tetragonal TiNiAl2 (P4/mmm, No. 123) was studied in r²SCAN+rVV10, where its E_f equals -0.6 eV/atom.
Within r²SCAN, monoclinic Sn(SO4)2 (tin(IV) sulfate) (P2_1/c, No. 14) is found to have an E_f of -1.4 eV/atom. As measured, Sn(SO4)2 (phase not stated) has a formation enthalpy of -393.4 kcal/mol, or -1.551 eV/atom (single crystal, 298 K).
trigonal CuAu2Al2 (P-3m1, No. 164) was studied in LDA, where its E_f equals -0.3 eV/atom.
orthorhombic ZnSnSiO5 (Pnnm, No. 58) was studied in r²SCAN, where its E_f equals -2.1 eV/atom.
Within HSE06, tetragonal KLiBaGeO4 (I-4, No. 82) is found to have an E_f of -2.1 eV/atom.
Cs2CuVTe4 (Fddd) was studied in r²SCAN+rVV10, where its E_f equals -0.8 eV/atom.
Within r²SCAN+D4, orthorhombic CuScHfGe2Se6 (Pmn2_1, No. 31) is found to have an E_f of -0.9 eV/atom.
Within r²SCAN+rVV10, HgCd (P63/mmc) is found to have an E_f of 0.0 eV/atom. In the lab, HgCd (β) shows a formation enthalpy of -8.7 kJ/mol (298 K, from liquid Hg).
cubic Ru15RhSi16 (Fm-3m, No. 225) was studied in r²SCAN, where its E_f equals -0.6 eV/atom.
monoclinic CaBiMgTaO6 (P2_1, No. 4) was studied in r²SCAN, where its E_f equals -2.7 eV/atom.
Within r²SCAN, RbK3Lu3HfO7N (Pmn21) is found to have an E_f of -2.8 eV/atom.
Within r²SCAN+rVV10, monoclinic Li6ZnGe3Te2S8 (C2, No. 5) is found to have an E_f of -0.9 eV/atom.